BaZn11 (I41/amd) | r2SCAN meta-GGA | bulk elastic modulus: 77 GPa
monoclinic Ba₂LaTaO₆ (C2/m, #12) | HSE06 hybrid DFT | cell volume per atom: 16.1 A^3/atom
tetragonal Cu₂GaBS₄ (I4̄, #82), (121) slab | r2SCAN meta-GGA (remark: may be polar) | surface energy σ: 0.73 J/m^2
Zn2Ni11O13 (Immm) | r²SCAN+U | bulk elastic modulus: 209 GPa
tetragonal HgGeSb₂ (I4̄2d, #122) | r²SCAN+rVV10 | shear modulus: 24 GPa | Young's modulus E: 61 GPa
triclinic Bi₁₅O₂₁(BO₃) (P1, #1), (121̄) slab | r2SCAN meta-GGA | surface energy σ: 0.17 J/m^2
monoclinic Zr₅N₆ (C2/m, #12), interstitial C atom (Cᵢ) | r2SCAN meta-GGA | binding energy of an extra carbon atom to the host lattice: -3.70 eV | ΔV on adding one C atom: 13.7 Å^3 | change in the cell's net magnetic moment due to a single carbon interstitial: 0.00 Bohr magnetons
hexagonal SrPt₃Cu₂ (P6/mmm, #191) | r²SCAN+rVV10 | density: 12.89 g/cm³ | ΔE vs. competing phases: -11 meV/atom | cohesive energy Ec: 5.32 eV atom⁻¹ | DOS(EF): 0.47 per eV per atom